Calculated properties

compound & space group & theory & result \\
\hline
InLaCs$_2$Br$_6$ & P2$_1$/c & r2SCAN+rVV10 & nearest neighbours (La–Br) 2.93 Å; nearest neighbours (In–Br) 3.18 Å; nearest neighbours (Cs–Br) 3.60 Å \\
Zr$_3$K$_2$Cl$_9$ & C2/m & r2SCAN+rVV10 & field gradient Vzz (K) 1.24 ×10²¹ V/m²; field gradient's asymmetry (K) 0.76; quadrupole coupling size (K) 1.80 MHz; highest NQR line (K) 0.983 MHz \\
VEuF$_6$ & R$\bar{3}$ & r2SCAN+U & nearest neighbours (V–F) 1.91 Å; nearest neighbours (Eu–F) 2.29 Å \\
CuFe$_3$P$_4$O$_{16}$ & Pm & r2SCAN+U & volume 11 Å³/atom \\
Al$_2$Zn$_3$Te$_6$ & R3 & r2SCAN+rVV10 & shear modulus 21.8 GPa; Young's modulus 55.1 GPa; Poisson ratio 0.26; density 5.15 g/cm³; hydrostatic bulk modulus 38.8 GPa; universal anisotropy index 0.26 \\
RhTl$_3$Na$_2$F$_9$ & P$\bar{3}$m1 & r2SCAN shifted to the HSE06 gap & refractive index at long wavelengths 2.38; electronic permittivity 5.65; refractive index at 589 nm 1.55; birefringence at long wavelengths 0.751; birefringence at 589 nm 0.377; onset of direct absorption at 1 per μm 0.81 eV \\
Sc$_8$SbTe$_3$ & Pm & r2SCAN & nearest neighbours (Sc–Te) 2.86 Å; nearest neighbours (Sc–Sb) 2.90 Å \\
BaTi2F10 & C2/c & r2SCAN & elastic constant (C44) 20.8 GPa; elastic constant (C55) 50.8 GPa; elastic constant (C66) 23.5 GPa; elastic constant (C15) -4.6 GPa; elastic constant (C25) -11.1 GPa; elastic constant (C35) -7.2 GPa \\